DFT-PBEsol predicts that Hf2Ge in I4/mcm, no. 140 has a formation enthalpy of -0.72 eV/atom.
DFT-r2SCAN predicts that the (10-10) surface of Ti3Ni3Ge2Si in P-62m (21.3 Å film) has an average nearest-neighbour interatomic distance of 2.433 Å, a z_max − z_min of the slab's atomic positions of 20.13 Å and a shortest interatomic distance d_min of 2.325 Å.
DFT-PBEsol predicts that Sr2CoMoO6 in I4/m has a magnetization M of 0.30 μB/atom.
DFT-PBEsol predicts that the (10-10) surface of Sc3PdAl3Si2 in P-62m, no. 189 (slab thickness = 17.1 Å) has an average DOS within approximately ±0.2 eV of the Fermi level of 0.392 states/eV per atom.
DFT-PBEsol predicts that the (10-10) surface of Pt2PdSn6 in P-3m1, no. 164 (slab thickness = 11.8 Å) has an average nearest-neighbour interatomic distance of 2.719 Å, a z_max − z_min of the slab's atomic positions of 10.47 Å and a shortest interatomic distance d_min of 2.607 Å.
DFT-r2SCAN predicts that the (101) surface of Pt4AuCu in P4/mmm, no. 123 (slab thickness = 10.7 Å) has a workfunction of 5.20 eV.
rev-vdW-DF2 gives Ba2Ag4SnGe3 in P-4m2 an average DOS within approximately ±0.4 eV of the Fermi level of 0.481 states/eV per atom.
DFT-r2SCAN gives BaMg5Ni2 in C2/m, no. 12 a V/N of 22.5 Å^3/atom.
r2SCAN+D3(BJ) predicts that a 2D slab of 2H-SnS2 (number of layers: 1) has a directionally averaged hole effective mass (harmonic mean) of 0.465 m_0.
SevenNet-0+D3(BJ) (machine-learned potential) predicts that a neutral Se vacancy (V_Se) (site 1 of 4) in SnPtSe4 in P-3m1, no. 164 (48-atom cell, chemical potentials of the pure elements) has a ΔEf of 0.95 eV.
DFT-PBEsol gives the (100) surface of Mn5ZnGa2 in I4/mmm, no. 139 (slab thickness = 5.6 Å) (remark: doubtful: the cells may be in different spin or electronic states, so their differences needn't come from the stated change) an average DOS within approximately ±0.2 eV of the Fermi level of 0.734 states/eV per atom and a spin polarisation near the Fermi level of 1.28 %.
PET-OMat-S (machine-learned potential) predicts that Cu2Rh2Al7 in C2/m, no. 12 has a θD from the mean sound velocity of 436.0 K.
DFT-HSE06 gives the (110) surface of Pb2Sn2SSe3 in P4mm, no. 99 (slab thickness = 11.9 Å) a theoretical Eg of 1.12 eV.
DFT-r2SCAN predicts that a Cu-for-Ag substitution (Cu_Ag) (site 2 of 3) in PtAg5 in P-6m2, no. 187 (1/20 substitution) has a lattice constant a of 2.836 Å, a unit cell dimension c of 14.30 Å, a ⟨d⟩ from the doped site to its 12 NNs of 2.842 Å and a volume change per atom of -1.269 %.
HISS+SOC predicts that a 2D slab of Hf2PtS3Se3 has an E_vac − E_CBM of 4.50 eV.
DFT-HSE06 gives YMn3Al2Ga2O12 in C2/m (remark: not the ground state) an average bond length from Al to its 6 closest atoms of 1.905 Å and an average bond length from Ga to its 6 closest atoms of 1.959 Å.
DFT (LDA) predicts that the (100) surface of RhPt8Pd2 in C2/m, no. 12 (slab thickness = 6.8 Å) has an average DOS within approximately ±0.2 eV of the Fermi level of 1.768 states/eV per atom.
DFT-r2SCAN gives GdNiPd3In in R3m, no. 160 (remark: doubtful: the cell and its end members may not have kept one structure) a formation energy referenced to the F-43m phases of GdNi4In and GdPd4In of -1.976 meV atom⁻¹.
DFT-r2SCAN gives a neutral Ag vacancy (V_Ag) in Ca4PdAu2Ag in R-3m, no. 166 (32-atom cell, chemical potentials of the pure elements) a ΔEf of 0.40 eV.
PBEsol+DMFT gives the (110) surface of TiTaNbRh in F-43m, no. 216 (slab thickness = 8.9 Å) a largest persistent d-electron local moment in the paramagnet of 0.322 μB, a max. instantaneous d moment of 1.813 μB and a m*/m_band of 1.141.
DFT-PBEsol gives the (010) surface of CuIn3 in P21/m, no. 11 (slab thickness = 11.8 Å) a surface energy of 0.75 J m⁻².
HISS gives NaSr2Pb2B3N6 in Fmmm, no. 69 a V/N of 15.2 Å^3/atom.
r2SCAN+rVV10 gives a 2D slab of InSbSe in Pm, no. 6 (4-layer stack) (remark: doubtful) an IP of 3.90 eV.
DFT-r2SCAN gives Pb substituting for Al in YSc2Al in P4mm (1 in 8) an average DOS within approximately ±0.4 eV of the Fermi level of 1.140 states/eV per atom.